DFT results

With r²SCAN, we obtain for CsRbSbF5 in Amm2 ((100) plane strained biaxially by +0.8%) a lowest optical phonon frequency at Γ (imaginary shown as negative) of 27.04 cm⁻¹, an ε∞ (isotropic average) of 2.347 and a static refractive index n(0) averaged over directions of 1.532.
With GGA-PBEsol, we obtain for NaAcSbH in P-6m2 (+2% uniaxial strain along [0001]) a lowest optical phonon frequency at Γ (imaginary shown as negative) of 60.52 cm⁻¹.
Calculations on Ga4BAs5 in I-4m2 (-2% uniaxial deformation along [100]) with HSE yield a lowest optical phonon frequency at Γ (imaginary shown as negative) of 64.10 cm⁻¹.
Calculations on Ga4N3As in P3m1 (+3% uniaxial strain along [1-100]) with GGA-PBEsol yield a lowest optical phonon frequency at Γ (imaginary shown as negative) of 51.63 cm⁻¹.